crystal & case & theory & remark & partial charge of the attacked titanium from Bader analysis [e] & net Bader charge on the departing O [e] & Bader charge on the N atom of the molecule [e] & partial charge (Bader) on the transferred H [e] \\
\hline
amorphous TiSi2O6 & reaction Ti-O + NH3 → Ti-NH2 + H-O of one molecule with one Ti-O bond, at one 1.79 Å bond picked as typical, with the attacked Ti bonded to 5 O, and the leaving O to 2 Ti at an angle of 120° to the bond, in the product & r²SCAN+rVV10 & a learned potential made the glass; other bonds change too; the attacked bond doesn't fully break & 2.28 & -1.21 & -1.30 & 0.63 \\